{"compound": "PtAl4", "space_group": "C2/m", "system": "under an applied pressure of 10 GPa", "method": "rev-vdW-DF2", "theoretical VBM–CBM gap [eV]": 0.00}
{"compound": "LaPb2TaO6", "space_group": "R3", "system": "R3-ordered, unlike-pair fraction 64%", "method": "HSE06@PBE", "theoretical VBM–CBM gap [eV]": 3.41}
{"compound": "B1 CaS", "method": "WC", "theoretical VBM–CBM gap [eV]": 2.17, "experiment": "band gap = 4.43 eV (NaCl type, single crystal, 2 K, indirect, X conduction band to Γ valence band)"}
{"compound": "HfPtS4", "space_group": "P2/m", "method": "HSE06@PBE", "theoretical VBM–CBM gap [eV]": 1.42}